{"formula": "gaseous TaCl5(C2H4)", "xc": "PBE0-D3(BJ)", "dipole moment [D]": 2.12, "HOMO level [eV]": -8.63, "calculated HOMO–LUMO gap [eV]": 5.08, "vibrational zero-point energy [kJ mol⁻¹]": 158.9, "standard entropy S° at 298 K [J/(mol K)]": 473, "harmonic wavenumber of the strongest infrared band [cm^-1]": 362}
{"formula": "gaseous MoO2(OMe)", "case": "name: methoxodioxomolybdenum", "xc": "ωB97M-V without VV10//ωB97X-D3(BJ)", "μ [D]": 4.08}
{"formula": "isolated system of one neutral niobium atom and one neutral iodine atom", "case": "lowest electronic state located, positive if the negative end points away from I", "xc": "scalar-relativistic r²SCAN", "dipole moment function μ(R) at R = 2.4 Å [D]": -2.67}
{"formula": "gaseous CH2NMe2", "case": "name: dimethylaminomethyl radical", "xc": "ωB97M-V without VV10//ωB97X-D3(BJ)", "μ [D]": 1.28}
{"formula": "gaseous ZnMe(OtBu)", "xc": "PBE0-D3(BJ)", "dipole moment [D]": 1.27, "HOMO level [eV]": -7.14, "calculated HOMO–LUMO gap [eV]": 6.64, "vibrational zero-point energy [kJ mol⁻¹]": 421.8, "standard entropy S° at 298 K [J/(mol K)]": 423, "harmonic wavenumber of the strongest infrared band [cm^-1]": 1232}
{"formula": "gaseous Cu(acac)(C2Me2)", "case": "C2Me2: 2-butyne, acac: acetylacetonato", "xc": "PBE0-D3(BJ)", "dipole moment [D]": 0.89, "HOMO level [eV]": -6.17, "calculated HOMO–LUMO gap [eV]": 5.39, "vibrational zero-point energy [kJ mol⁻¹]": 522.3, "standard entropy S° at 298 K [J/(mol K)]": 513, "harmonic wavenumber of the strongest infrared band [cm^-1]": 1656}
{"formula": "gaseous IrH(PF3)4", "xc": "PBE0-D3(BJ)", "dipole moment [D]": 0.45, "HOMO level [eV]": -7.84, "calculated HOMO–LUMO gap [eV]": 7.05, "vibrational zero-point energy [kJ mol⁻¹]": 134.9, "standard entropy S° at 298 K [J/(mol K)]": 625, "harmonic wavenumber of the strongest infrared band [cm^-1]": 873}
{"formula": "gaseous InF3(OMe2)", "case": "name: (dimethyl ether)trifluoroindium", "xc": "ωB97M-V without VV10//ωB97X-D3(BJ)", "μ [D]": 5.42}